amorphous InGaZnO4 with a low mass density of 4.75 g cm⁻³, O atom (bonded to 2 Ga; to 3 Ga without the defect; 3.15 Å from the defect) at an O vacancy (charge +2; the missing O was bonded to 1 Ga and 2 Zn; nearest metals Ga at 2.5 Å, Zn at 2.8 Å, Zn at 2.9 Å, In at 3.0 Å and Ga at 3.7 Å) by LAK on r2SCAN geometries (remark: such values missed their lab check; a learned potential made the glass) => C_Q(¹⁷O) -6.44 MHz